Calculations on InScO3 [C2/m] (+3% biaxial strain in the (010) plane) with PET-OMAD-S (machine-learned potential) yield a mean atomic volume of 13.1 Å3/atom.

Calculations on ordered Ga0.875Al0.125P [P-4m2] (+1.2% biaxial strain in the (001) plane) with GGA-PBEsol yield an a of 3.896 Å, a lattice constant c of 21.52 Å, a crystal density of 3.878 g/cm³, an average nearest-neighbor distance ⟨d_NN⟩ of 2.367 Å, a min. Ga–1NN distance of 2.366 Å and a d_max from Ga to its first coordination shell of 2.370 Å.

Calculations on BaBrI [F-43m] (at 4 GPa) with optB88-vdW yield an incompressibility of 41 GPa.

With HSEsol, we obtain for Pb3ZrTi2O9 [Cmm2] (+2.25% shear strain between [010] and [100]) a computed band-gap energy of 3.48 eV.

Calculations on AlB6N6Sb [Fmm2] with PBE+D3(BJ) yield a mean atomic volume of 11.4 Å3/atom.

Calculations on CsFe2SiAs [I4mm] with r²SCAN yield a net spin moment of 0.54 μ_B/atom.

With MACE-MPA-0 (machine-learned potential), we obtain for MgZnTi2O6 [R3] a formation energy from the elements of -2.80 eV per atom.

With GGA-PBEsol, we obtain for W4Mo2Ir3Ag3 [Pm] (-1% biaxial strain in the (001) plane) a mean atomic volume of 15.0 Å3/atom.